Within r2SCAN+U, tetragonal copper nickel tantalum fluoride (Cu8NiTa10F60) in #87 is found to have a theoretical density of 3.03 g/cm³.
monoclinic iron gallium boride (FeGaB) in #13 was studied in r2SCAN meta-GGA, where its formation enthalpy equals -0.14 eV/atom.
hexagonal zirconium niobium tin silicide (Zr3Nb2Sn2Si) in #194 was studied in r2SCAN meta-GGA, where its K0 equals 136 GPa.
orthorhombic zirconium oxide (Zr2O) in #58 (spin polarization neglected) was studied in r2SCAN meta-GGA, where its formation enthalpy equals -1.96 eV/atom.
monoclinic lanthanum manganese fluoride (LaMnF6) in #14 was studied in r2SCAN+U, where its formation enthalpy equals -3.62 eV/atom.
orthorhombic lithium oxide (Li2O) in #70 was studied in r2SCAN meta-GGA, where its net magnetic moment μ equals 0.00 Bohr magnetons per atom.
Within DFT (PBEsol), orthorhombic chromium manganese iron silicide (Cr2Mn2Fe2Si5) in #72 is found to have a computed band gap Eg of 0.00 eV.
Within r2SCAN meta-GGA, monoclinic lithium samarium yttrium telluride (LiSm2YTe5) in #12 is found to have a volume per atom of 33.8 Å3/atom.
monoclinic potassium manganese oxide (K3MnO3) in #14 was studied in r2SCAN meta-GGA, where its formation enthalpy equals -1.72 eV/atom.
Within r2SCAN meta-GGA, Cr3ZnB in Cmcm is found to have a formation enthalpy of 0.18 eV/atom.
tetragonal lithium manganese molybdenum oxide (LiMn2MoO4) in #139 was studied in r2SCAN+U, where its net magnetic moment μ equals 0.00 Bohr magnetons per atom.
monoclinic iron fluoride (FeF4) in #14 was studied in r2SCAN meta-GGA, where its maximum local moment m_max equals 3.00 Bohr magnetons, its saturation magnetization equals 0.00 T and its min(E_non-FM) − EFM equals -24 meV per magnetic atom.